{"compound": "Ca₃Pd₇P₂", "space_group": "No. 65", "method": "DFT (r2SCAN)", "shear modulus [GPa]": 33.5, "Young's modulus [GPa]": 90.9, "Poisson ratio": 0.36, "density [g/cm³]": 7.15, "hydrostatic bulk modulus [GPa]": 105, "universal anisotropy index": 0.30}
{"compound": "NaIrF₆", "space_group": "No. 12", "method": "DFT (r2SCAN)", "nearest neighbours (Ir–F) [Å]": 1.88, "nearest neighbours (Na–F) [Å]": 2.27}